DFT results

When an α-In2Se3-type In2Se2Te monolayer ordered Se-In-Se-In-Te upward (whole-cell coherent switching with frozen lattice, polar form: 4-fold metal down) is calculated with PBEsol (remark: not checked against measurements; rough, as the gap is nearly or fully closed; the gap closes away from the polar form, so it's sensitive to the k-mesh), the energy barrier to reverse the polar form is 71.83 meV per 5-atom cell and the backward polarization reversal barrier from the reversed form is 68.69 meV per 5-atom cell.
We ran HSE06 on r²SCAN+rVV10 geometries on a single quintuple layer of AlGaSe3 in the α-In2Se3 type with Se-Al-Se-Ga-Se atomic sheets from the bottom (whole-cell coherent switching with frozen lattice, polar form: 4-fold metal down) (remark: not checked against measurements; not at this method's own saddle) and found that its energy barrier to reverse the polar form is -4.33 meV per 5-atom cell.
We ran r2SCAN on monolayer AlInSe2Te in the α-In2Se3 structure (bottom to top: Se-Al-Te-In-Se) (whole-cell coherent switching with frozen lattice, polar form: 4-fold metal down) (remark: not checked against measurements) and found that its energy barrier to reverse the polar form is 64.10 meV per 5-atom cell and its backward polarization reversal barrier from the reversed form is 80.56 meV per 5-atom cell.